DFT results

## Fe3CoNi8 (Pmmm)
SevenNet-l3i5 (machine-learned potential) results
formation energy: -0.08 eV/atom

## RbYOTe (Pmm2)
r²SCAN results
formation energy: -2.01 eV/atom

## orthorhombic ordered In₀.₅Al₀.₅P₀.₅As₀.₅ (Pmm2, no. 25)
MACE-MPA-0 (machine-learned potential) results
formation energy: -0.38 eV/atom

## orthorhombic CoPtPdNi (Pmmm, no. 47)
r²SCAN results
remark: doubtful: it includes the strain energy of another functional's geometry
formation energy: -0.05 eV/atom

## NiCu2 (Fm-3m)
SevenNet-0 (machine-learned potential) results
formation energy: 0.40 eV/atom

## MnFe3 (P-6m2)
PW91 results
remark: doubtful: it includes the strain energy of another functional's geometry
formation energy: 0.14 eV/atom

## Sr2ZrTiO6 (P4/mmm)
GGA-PBEsol results
formation energy: -3.27 eV/atom

## tetragonal K₂IrMoO₆ (P4/mmm, no. 123)
GGA-PBE results
formation energy: -1.51 eV/atom